Calculated properties

BaTa6O16 (space group Amm2) by HSE → theoretical widest gap near the Fermi level 3.745 eV, theoretical gap between filled and empty levels 3.745 eV
Cu4Y3LaS4Te4 (space group P1, #1) by HSE → volume 22 Å³/atom
NiPt2Fe3 (space group P4/mmm, #123), (110) surface plane, 7.5-Å-thick slab by EAM (force field) → surface energy 2.4 J/m2
Al5IrFe4 (space group P4/mmm, #123) by GGA-PBEsol → formation energy -0.5 eV/atom
Zn6Ir2Mg, film, in (11-20) orientation,, t_film ≈ 7 Å, surface ∥ parent {10-10}_hex, In replacing the outermost Zn by HISS+SOC → theoretical band gap 0.0 eV
HgCd3Se3S (space group Amm2, #38) by PET-OMat-S (machine-learned potential) → shear modulus (Hill average) 14.96 GPa, Young's modulus (Hill average) 40.41 GPa, highest zone-centre vibration of the computed cell 239.5 cm⁻¹, energy of mixing from Cd3HgS4 and Cd3HgSe4 in the Amm2 structure 9.000 meV/atom, Poisson's ratio (Hill average) 0.351, longitudinal speed of sound in a polycrystal 3.365 km/s
VLuO3 (space group Pnma, #62) by HSE → volume 11 Å³/atom
Au2Pd8Te (space group C2/m, #12), (110) surface plane, 7.8-Å-thick slab by r2SCAN+SOC → work function 4.8 eV
Sn4GeTe5 (space group I4, #79), substitutional In impurity at the Ge site, 1/4 substitution by r²SCAN → lattice constant a 9.963 Å, lattice constant c 6.362 Å, mean distance from the doped site to its 5 nearest neighbours 3.185 Å, change in volume per atom -0.631 %
ScLaSe2 (space group R-3m, #166), (11-20) surface plane, 11.9-Å-thick slab by r²SCAN → mean distance to the nearest neighbour 2.757 Å, distance between the film's outermost nuclei 10.30 Å, shortest distance between two atoms 2.565 Å
Ga2ScLa (space group Fm-3m, #225), (110) surface plane, 5.0-Å-thick slab by HSE (remark: doubtful: it includes the strain energy of another functional's geometry) → surface energy 0.9 J/m2
Au2Y2SiGe (space group Cm, #8) by LDA (remark: doubtful: the average over energy may be far from the value at the Fermi level itself, and can even change the other way) → density of states within about 0.4 eV of the Fermi level 0.452 states/eV per atom
ZnAg2Ca3 (space group Cmmm, #65), (100) surface plane, 5.1-Å-thick slab by GGA-PBEsol → mean distance to the nearest neighbour 2.952 Å, distance between the film's outermost nuclei 3.015 Å, shortest distance between two atoms 2.943 Å
Al3MnY3SiGe (space group P-6, #174) by PBEsol+SOC → density of states within about 0.4 eV of the Fermi level 0.515 states/eV per atom, largest spin moment on one atom 1.995 μB, largest orbital moment on one atom, in size 0.041 μB
TiMnLaGe2 (space group I-4m2, #119), (100) surface plane, 4.1-Å-thick slab by r²SCAN (remark: doubtful) → density of states within about 0.2 eV of the Fermi level 0.679 states/eV per atom, spin polarisation near the Fermi level -52.84 %, largest spin moment on one atom 3.234 μB
Zr3S4Se2 (space group P-3m1, #164), neutral Zr vacancy (next to 6 S), simulation box of 36 atoms by r²SCAN (remark: doubtful: the moment doesn't fit the electron count, so bands are partly filled on this k-mesh) → net spin moment of the cell 3 μB, largest spin moment on one atom 0.442 μB